Simulation summary

Q: What does rev-vdW-DF2 give for germanium ditelluride (GeTe2) [I-42d]?
A: The ΔEf is 0.03 eV atom⁻¹.